First-principles data

compound, system, method, remark, "Mo 3d5/2 BE (vs. E_F, one-point calibration to experiment) [eV]", molybdenum 3d5/2 core-electron binding energy shift (ΔCEBE) from the same level in the substrate [eV]
clean Mo(110) surface, "surface Mo atom (bonded to 10 Mo, and to O of the adsorbate; 0.2 Å above the adsorbate-free surface's top heavy atom; one of 3 alike) beside intact adsorbed Hf(OEt)4, areal coverage of 0.65 per square nanometer", RPBE ΔSCF on r2SCAN+rVV10 geometries, "its lab check passed, but had no case like this", 227.93, 0.03